formula & case & method & remark & result \\
\hline
hydroxylated monoclinic HfO2(001) with 7.6×10¹⁴ bridging OH/cm², after adsorbing 1.9×10¹⁴ HF/cm² & simulation cell with a 1.05 nm² cross-section parallel to the surface & r2SCAN+rVV10 & from a provisional projection & average Hf-O back-bond ICOHP before surface modification (bonds that stay intact, surface Hf that receives 1 added F) -5.05 eV; mean ICOHP per intact Hf–O back bond in the modified surface, surface Hf carrying 1 added F -4.35 eV \\
a rearranged form of amorphous InGaZnO4 with OH, after replacing 6.9 OH per nm² by F & 1.16 nm² cell & r2SCAN+rVV10 & from a provisional projection; one patch of a glass that a learned potential made & average Ga-O back-bond ICOHP before surface modification (bonds that stay intact, surface Ga that receives 1 added F) -6.03 eV; mean ICOHP per intact Ga–O back bond in the modified surface, surface Ga carrying 1 added F -6.10 eV \\
α-quartz SiO2(0001) with a geminal silanol density of 9.7 nm⁻², after 3.5 nm⁻² of surface OH was swapped for Cl & simulation cell with a 1.44 nm² cross-section parallel to the surface & r2SCAN+rVV10 & from a provisional projection & average Si-O back-bond ICOHP before surface modification (bonds that stay intact, surface Si that receives 1 added Cl) -8.92 eV; mean ICOHP per intact Si–O back bond in the modified surface, surface Si carrying 1 added Cl -8.86 eV \\